First-principles data

[r2SCAN meta-GGA] A-site-ordered perovskite CaMn3V4O12, substitutional chromium impurity at the vanadium site (Cr_{V}), 1/8 substitution: ΔE_sub = 0.8 eV
[HSE06 hybrid DFT] monoclinic Ag3Al (C2/c), (001)-oriented surface, slab thickness = 4.7 Å: electronic DOS in a window of about ±0.2 eV centered on the Fermi energy = 0.351 states/eV per atom
[r2SCAN meta-GGA] trigonal YSc2S3 (P-3m1), (10-10)-oriented surface, slab thickness = 12.9 Å: surface formation energy = 1.2 J/m^2
[r2SCAN+D3(BJ)-ATM] trigonal Li2TeCl6 (P-31m): E_form = -1.4 eV atom⁻¹
[HSE06 hybrid DFT] La2AsSe (P4/mmm), (110) surface, 15.2 Å film (remark: doubtful): electronic DOS in a window of about ±0.2 eV centered on the Fermi energy = 0.346 states/eV per atom
[HSE06 hybrid DFT] HfPt2Au, (110) film, about 12 Å thick, with silver in place of the outermost gold: electronic DOS in a window of about ±0.2 eV centered on the Fermi energy = 0.282 states/eV per atom
[r2SCAN meta-GGA] monoclinic ZnIn2GeO6 (C2/m), neutral germanium on the indium site (GeIn), vs. pure elements, 40 atoms/cell: ΔEf = 1.9 eV
[DFT (PBEsol)] monoclinic Ga4AlN3P2 (C2), substitutional zinc impurity at the gallium site (ZnGa) (4-fold site), 1/12 substitution: ΔE_sub = 1.3 eV